DFT results

CrFeIr2 in Pmmm, biaxially strained by +2% in the (001) plane | HISS (remark: doubtful: the run may have ended in a false, metastable or unconverged electronic or spin state) | largest local magnetic moment (spin contribution): 3.583 μ_B
MgCdZn5O7 in R3m, at 5 GPa | PBEsol | volume per atom: 12.0 Å3/atom
Ti2C in P-3m1 | AM05 | electronic DOS in a window of about ±0.2 eV centered on the Fermi energy: 0.789 states/eV per atom | avg. Fermi velocity v_F: 2.384 10⁵ m/s
C6H5FN2 in P-1, at 4.5 GPa | r2SCAN+D3(BJ) (remark: doubtful) | directionally averaged hole effective mass (harmonic mean): 4.149 m₀
tetrataenite (NiFe), uniaxial [110] strain of +1.5% | PBEsol | electronic DOS in a window of about ±0.2 eV centered on the Fermi energy: 0.647 states/eV per atom | avg. Fermi velocity v_F: 4.568 10⁵ m/s | spin polarization near E_F: -30.34 % | largest local magnetic moment (spin contribution): 2.554 μ_B | strain energy: 1.051 meV/atom | σ (uniaxial, tension positive): 2.206 GPa; vs experimental value: unstrained Fe0.5Ni0.5 (alloy, Fm-3m): ordered moment = 2.6 μB (for Fe, neutron diffraction and magnetometry)
AlB2-type NbB2 in P6/mmm | AM05 | electronic DOS in a window of about ±0.2 eV centered on the Fermi energy: 0.353 states/eV per atom | avg. Fermi velocity v_F: 8.082 10⁵ m/s
Ge2Bi2Te5 in Cm | MACE-MPA-0 (machine-learned potential) | volume per atom: 33.7 Å3/atom
C7H7NO3Se in P-1 | r2SCAN+rVV10 (remark: doubtful) | directionally averaged hole effective mass (harmonic mean): 3.367 m₀